DFT results

r2SCAN run on HfO2 [Pca21], As on O's site, on the 4a site with 3 Hf + 1 O neighbours at a mean 2.21 Å finished: shortest As–Hf bond length, q = 0 = 2.41 angstrom, Δr(As) from the lattice site, q = 0 = 0.45 angstrom, shortest As–Hf bond length, q = -1 = 2.46 angstrom, Δr(As) from the lattice site, q = -1 = 0.50 angstrom